Within r2SCAN+rVV10, the reaction [C4H10O3P]* + Ru(tmm)(CO)3 → [C4H10O3P]Ru(tmm)(CO)2* + CO (Ru(tmm)(CO)3 = tricarbonyl(trimethylenemethane)ruthenium) at a full inhibitor layer of butylphosphonic acid (bound by BuPO3H2 → PC4H10O3* + H*; 2.8 per nm²) on wurtzite CoO(0001) with 5.7 bridging OH per nm² (a model of native cobalt oxide) (1.40 nm² supercell) (remark: an unconfirmed saddle) is found to have a Bader charge of the reacting O atom at the transition state of -1.52 e, a Bader charge of the reacting Ru atom at the transition state of 0.87 e and a Bader charge of the reacting C atom at the transition state of 1.17 e.